Computed values

When a Se-on-P substitution in HfP2Sc2 [P4/mbm, tetragonal] (1 out of 16) is calculated with DFT-r2SCAN, the substitution energy E_sub is 0.19 eV.
When Y5CuIn4 [P4/mmm] is calculated with PET-OMat-S (machine-learned potential), the incompressibility is 58 GPa.
When AlGaIn4P4Sb2 [Cm, monoclinic] is calculated with DFT-r2SCAN, the mean interatomic distance between aluminum and its 4 nearest neighbouring atoms is 2.505 Å and the mean interatomic distance between gallium and its 4 nearest neighbouring atoms is 2.501 Å.
We ran DFT-PBEsol on neutral C in an interstitial position in AuSn3Te4 [R3m, rhombohedral] (supercell size: 32 atoms) and found that its N(E) within ~0.4 eV of EF is 0.411 states/eV per atom.